Simulation summary

When MoO4P (Cmcm) is calculated with DFT-r2SCAN, the total magnetic moment per atom is 0.00 μB per atom.
We ran DFT-r2SCAN on MnN2Ta (Cmcm) and found that its mean atomic volume is 10.2 Å^3/atom.
We ran DFT-r2SCAN on ScMoB4 (Cmmm) and found that its total magnetic moment per atom is 0.00 μB per atom.
We ran r2SCAN+rVV10 on Cl9Tl3W2 (R3m) and found that its mean atomic volume is 25.1 Å^3/atom.